{"formula": "bare Cu(110)", "case": "surface Cu atom (bonded to H and 7 Cu; level with the adsorbate-free surface's top heavy atom; one of 2 alike) beside the adsorbed product of the step N2H4 → NHNH2* + H* (N2H4 dissociates at a bond to H), coverage 0.93 per nm²", "xc": "r2SCAN on r2SCAN+rVV10 geometries", "remark": "the product may have lower forms", "Bader atomic charge q(Cu) in the electronic ground state [e]": 0.08, "atoms-in-molecules (AIM) charge on Cu with the core vacancy present and its charge counted [e]": 0.53}